Computed values

GFN1-xTB (tight binding) gives SiSn (I-4m2) a minimum optical phonon frequency ω_min at the Γ point (imaginary modes negative) of 25.12 1/cm. PBE predicts that a sheet of Sn2SSe (+2.4% uniaxial strain along the shortest lattice vector, other dimensions fixed) has a minimum optical phonon frequency ω_min at the Γ point (imaginary modes negative) of -87.62 1/cm. LDA gives GaBNAs (No. 187) (+2% [11-20] uniaxial strain) a minimum optical phonon frequency ω_min at the Γ point (imaginary modes negative) of 30.86 1/cm. PET-OMat-S (machine-learned potential) predicts that Cd6SnSe7 (No. 139) has a minimum optical phonon frequency ω_min at the Γ point (imaginary modes negative) of 25.74 1/cm. PBEsol predicts that CdAs2O6 (No. 162) (-0.75% (0001) biaxial strain) has a minimum optical phonon frequency ω_min at the Γ point (imaginary modes negative) of 134.1 1/cm, a direction-averaged optical dielectric constant of 4.123, an isotropically averaged refractive index n(λ → ∞) of 2.030 and a Δn (n_e − n_o) of -0.150. GFN1-xTB (tight binding) gives SiGe (No. 25) (+0.8% (001) biaxial strain) a minimum optical phonon frequency ω_min at the Γ point (imaginary modes negative) of 77.30 1/cm. rigid-ion Morse (force field) predicts that Ba2SrTi3O9 (No. 38) (remark: doubtful) has a minimum optical phonon frequency ω_min at the Γ point (imaginary modes negative) of 91.30 1/cm. PBEsol gives Mg3PAs (No. 25) (-1.5% (010) biaxial strain) a minimum optical phonon frequency ω_min at the Γ point (imaginary modes negative) of 106.2 1/cm. PBE predicts that NaAgClBr (No. 160) has a minimum optical phonon frequency ω_min at the Γ point (imaginary modes negative) of 56.41 1/cm. PET-MAD-S 1.6 (machine-learned potential) predicts that Pb3HfZr2S9 (No. 65) has a minimum optical phonon frequency ω_min at the Γ point (imaginary modes negative) of -116.7 1/cm. In experiments on unstrained GaN (wurtzite, P63mc), the electronic permittivity is 5.35 (high-frequency) and the refractive index is 2.5. PBEsol predicts that wurtzite GaN (+2% [0001] uniaxial strain) has a minimum optical phonon frequency ω_min at the Γ point (imaginary modes negative) of 137.0 1/cm, a direction-averaged optical dielectric constant of 5.946 and an isotropically averaged refractive index n(λ → ∞) of 2.438. PBEsol gives A-type Y2O3 (+1% (10-10) biaxial strain) a minimum optical phonon frequency ω_min at the Γ point (imaginary modes negative) of 137.5 1/cm. PET-OMat-S (machine-learned potential) gives SnSe2 (No. 227) (with the lattice vectors of SnS2) a minimum optical phonon frequency ω_min at the Γ point (imaginary modes negative) of 39.44 1/cm. r2SCAN gives RhCo2 (P-3m1) a minimum optical phonon frequency ω_min at the Γ point (imaginary modes negative) of 103.7 1/cm. PBE+D3(BJ) predicts that Ga2TeSe (No. 160) (at 1 gigapascals) has a minimum optical phonon frequency ω_min at the Γ point (imaginary modes negative) of 51.52 1/cm. PBE predicts that a sheet of MoS2 (ε_yy = +1.6%, other strain components zero, y in-plane and ⊥ shortest lattice vector) has a minimum optical phonon frequency ω_min at the Γ point (imaginary modes negative) of 272.4 1/cm.